DFT results

Q: What does r2SCAN give for monoclinic SrIrCuO5 (C2/c)?
A: The ΔH_f is -1.37 eV per atom.

Task: estimate the PBEsol result for rhombohedral La2PtPd(11-20) surface (R-3m) (thickness t = 4.2 Å).
Answer: work function 3.33 eV

Q: What does PBEsol give for GaAlIn3BP6 (Cm) (remark: doubtful: the cell and its end members may not have kept one structure)?
A: The mixing enthalpy with respect to Cm GaAl4BP6 and Cm GaIn4BP6 is -15.85 meV/atom.

Q: What does HSE06 give for the (010) surface of HfRuSi (Pnma) (8.1 Å film)?
A: The mean density of states in a window of roughly ±0.2 eV centred on E_F is 0.493 states/eV per atom.